First-principles data

Within r2SCAN meta-GGA, Sc7Sb2Te2 (Imm2) (remark: metallic, and in good metals electrons carry most of the heat) is found to have a Pugh's ratio B/G of 2.09, a longitudinal sound velocity of 4.81 km/s, a speed of sound (transverse waves) of 2.60 km/s, a mean sound velocity vm of 2.90 km/s, a θ_Debye of 300 K and a minimum phonon thermal conductivity of 0.67 W/m·K.
Within r2SCAN+U, Cr2 O12 P3 Te1 (Cc, #9) is found to have a tellurium 5p occupation number per atom of 2.3, an occupied Te 5p band center relative to the valence band maximum of -4.06 eV, an oxygen 2p occupation number per atom of 5.0 and an occupied O 2p band center relative to the valence band maximum of -4.31 eV.